Calculated properties

When Zr substituting for Ta (site 1 of 2) in TaNbAsP (Pc) (1 in 8) is calculated with r2SCAN meta-GGA (remark: doubtful), the substitution energy is -0.78 eV.

When Sb substituting for P (next to 3 Mo and 3 W) in TaW2MoP4 (P3m1) (1 in 16) is calculated with GGA-PBEsol, the substitution energy is 2.96 eV.

When the point defect Zn_Mn (site 2 of 3) in Mn4CrO8 (C2/m) (on 1 of 8 sublattice sites) is calculated with HSE06 hybrid DFT (remark: not the ground state; doubtful: it includes the strain energy of another functional's geometry), the substitution energy is 1.05 eV.

When the point defect N_B in Ru7B3 (P63mc) (on 1 of 12 sublattice sites) is calculated with GGA-PBEsol, the substitution energy is 2.04 eV.